DFT results

Task: estimate the HSE06 result for TiSnS3Se (space group P3m1).
Answer: calculated widest DOS gap near the Fermi level EF 0.561 eV and calculated energy gap between occupied and unoccupied states 0.561 eV

Task: estimate the PBE+D3 result for the (001) surface of clinopyroxene MgGeO3 (space group C2/c) (10.2 Å film).
Answer: electron affinity χ 3.65 eV